The band of the antisymmetric C-H stretch of CH2 bonded to C and N (mixed with the antisymmetric C-H stretch of CH3 bonded to N; the higher in wavenumber of 2 such; one mode per cell) at the reacting site after the step O-H* + Hf(NEtMe)4 → O-Hf(NEtMe)3* + HNEtMe on Si(100)-2×1 saturated with one OH and one H per dimer (OH groups aligned on one side of the row) (1.2 nm² cell) was studied in r2SCAN+rVV10 (remark: not checked against measurements; this method's intensities are noisy on Si and Ge, and weak ones by twofold or more; the product may have lower forms), where its infrared intensity (per cell, field normal to the surface) equals 0.4 km/mol.